Calculated properties

DFT (r2SCAN) gives Ca3Pt8Au (R3m, rhombohedral) an average Bader volume of Ca of 12.4 Å³, an average Bader volume of Pt of 20.0 Å³ and an average Bader volume of Au of 21.2 Å³.